| Crystal | Space group | Theory | Volume [Å^3/atom] |
|---|---|---|---|
| Nb3MoW2Ru3Ni3 | P-1, no. 2 | r²SCAN | 14 |
| NbZrTa2Si2 | I4mm, no. 107 | rVV10 | 18 |
| RhCuAg3 | Cm, no. 8 | MACE-MPA-0 (machine-learned potential) | 16 |
| Mg2Zn2STe3 | Pmm2, no. 25 | PBEsol+U | 27 |
| MgBe2Zn2Te5 | R3m, no. 160 | PBEsol | 27 |
| CaCdPH | P6_3mc, no. 186 | PBEsol+D3(BJ)-ATM | 18 |
| YZr2Cu | P4mm, no. 99 | LDA | 21 |
| Sc2Zn2Sn | Cmmm, no. 65 | r2SCAN+rVV10+SOC | 19 |